DFT results

Calculations on the reaction C3H9OSi* + H* → C3H10OSi at a full inhibitor layer of hexamethyldisilazane (bound by SiMe3(NHSiMe3) + H* → SiC3H9* + SiC3H11N; 2.8 per nm²) on a-SiO$_{2}$ (4.1 OH/nm²) (1.45 nm² cell) with transition-state theory on ωB97M-V//r2SCAN+rVV10 (remark: r2SCAN+rVV10 missed its lab check on layers' densities and losses; a lower path may exist; an unconfirmed saddle; one patch of a glass that a learned potential made; the loss may only thin the layer; the slab has a lower form; with estimated vibrations) yield a log10 of the net turnover frequency in s⁻¹ at 150 °C, neglecting competing reactions of -5.7, a log10 of the net turnover frequency in s⁻¹ at 250 °C, neglecting competing reactions of -1.7, a log10 of the net turnover frequency in s⁻¹ at 350 °C, neglecting competing reactions of 0.8 and a log10 of the net turnover frequency in s⁻¹ at 450 °C, neglecting competing reactions of 2.6.